compound & symmetry & case & functional & remark & result \\
\hline
Pt3Cu2Al2 & R3m & - & PBEsol & - & electronic density of states near the Fermi level (within about 0.4 eV) 0.456 states/eV per atom \\
(11-20) Au5In2Sb2 surface & P-3m1, #164 & t_film = 8.2 Å & r2SCAN & doubtful: the cells may differ in a second way, such as a distortion that only some of them made, so their differences needn't come from the stated change & vacuum work function 4.3 eV \\
Al2CuZr & C2/m, #12 & tantalum incorporated on the zirconium sublattice (16-fold site), 1/9 substitution & HSE06 & - & energy of substitution 0.8 eV \\
Be2Nb3 & P4/mbm, #127 & molybdenum incorporated on the niobium sublattice (12-fold site), 1/18 substitution & rMS-RPBEl & - & electronic density of states near the Fermi level (within about 0.4 eV) 0.860 states/eV per atom \\
S5Se3Sn2V2 & Cm, #8 & ultrathin sheet, 2 ML & HSE06+D3(BJ) & doubtful: the cells may be in different spin or electronic states, so their differences needn't come from the stated change & magnetic moment 0.2 μB per atom \\
NbS8Se2Sn4 & P-3m1, #164 & bismuth incorporated on the tin sublattice (next to 3 S and 3 Se), 1/16 substitution & r2SCAN+D3(BJ) & - & energy of substitution 1.4 eV \\
KPZn & - & thin (11-20)-oriented layer, thickness ≈ 10 Å, indices referred to the ordered cell, Cs substituted for the outermost K & HSE06 & - & valence band maximum below the vacuum level 3.5 eV \\
(001) Co3Ni2Pt surface & I4_1/amd, #141 & t_film = 5.3 Å & PBEsol & doubtful & magnetic moment 1.3 μB per atom \\